scandium hafnium silicide (ScHf5Si4) (Amm2) / r2SCAN / bulk modulus K: 138 GPa
ordered In0.25Ga1.75O3(110) surface (P-1) / r2SCAN / surface formation energy: 0.61 J m-2
zinc-blende MgS / HSE06 / formation energy: -1.57 eV/atom; vs measured: MgS (Fm-3m): formation enthalpy -346 kJ/mol (298.15 K)
LiGaGe (P63mc) / r²SCAN+rVV10 / density: 4.90 g/cm3 / decomposition energy (negative if stable): 6 meV/atom / E_coh per atom: 3.22 eV/atom / density of states at the Fermi level: 0.01 per eV per atom; vs measured: density 4.84 g/cm³ (hexagonal, from lattice constants)
copper niobium telluride (CuNb2Te4) (Pm) / r²SCAN+rVV10 / density: 7.36 g/cm3 / decomposition energy (negative if stable): 18 meV/atom / E_coh per atom: 4.41 eV/atom / density of states at the Fermi level: 0.43 per eV per atom
potassium cadmium arsenide (K4CdAs2) (R-3m) / HSE06+D3 / formation energy: -0.46 eV/atom
olivine-type LiScSiO4 / r2SCAN / shear modulus G: 70 GPa / Young's modulus: 174 GPa
Be2GeSiN4 (I-4) / r2SCAN / calculated band-gap energy: 4.05 eV
scheelite-type ZrSiO4 / r2SCAN / bulk modulus K: 246 GPa; vs measured: ZrSiO4 (zircon, I41/amd): bulk modulus 227.98 GPa (single crystal, 298 K, adiabatic, Hill average from single-crystal elastic constants, ultrasonic pulse)
intermetallic ZrNi2Al5(114) surface (I4/mmm), no spin / r²SCAN+rVV10 / surface formation energy: 1.96 J m-2
CuPtSbS3 (P2_12_12_1) / DD-r²SCANH with spin-orbit coupling / offset of the lowest direct gap above the band gap computed with DD-r²SCANH: 0.05 eV
strontium platinum arsenide (Sr3Pt4As4) (Pmmm) / r2SCAN / total magnetic moment per atom: 0.00 μB per atom